First-principles data

ordered Mg0.2Hg0.8Se0.8Te0.2 (I-4m2), +3.6% biaxial strain in (001), no Poisson relaxation by optB88-vdW => calculated energy gap 0.00 eV
SrMgAg2In2 (P-3m1), shear strain of +4.5% between the [1-100] and [0001] directions by DFT (LDA) => DOS near EF (about ±0.2 eV) 0.423 states/eV per atom, strain energy 2.704 meV per atom, tangential stress 0.859 GPa
ordered Hg0.5Cd0.5Se0.75Te0.25 (Pm), -0.75% (100) biaxial strain by DFT-PBEsol => strain energy 0.837 meV per atom, average in-plane normal stress (+ tensile, − compressive) -0.600 GPa
Ta2Nb2CN (P3m1) by PET-MAD-S 1.6 (machine-learned potential) => volume per atom 13.8 Å3/atom
CdZn3Te4 (P-4m2), +0.8% biaxial strain in the (001) plane by DFT-r2SCAN => static relative permittivity 10.8
Ru5Pt (P-6m2) by DFT-r2SCAN => ab-plane electron-phonon resistivity at 300 K 9.513 μΩ·cm, phonon resistivity ρph parallel to c at T = 300 K 16.14 μΩ·cm, λep 0.486, electron mean free path (EMFP) at 300 K 5.788 nm
Rb2GeClBr3 (Immm) by DFT-r2SCAN => electron effective mass 0.18 m_e
TiV2TaC4 (R3m) by DFT-r2SCAN => volume per atom 9.8 Å3/atom